First-principles data

(111) face of bare copper, ordered monolayer of the sulfonic acid C6H6O3S (R-SO3H → RSO3* + ½ H2, R = phenyl), 5.21 molecules/nm², 2 per cell by optB88-vdW on rev-vdW-DF2 geometries (remark: not checked against measurements) -> average reaction energy per adsorbate (uncoated surface and gas as reference, negative = favourable) -0.99 eV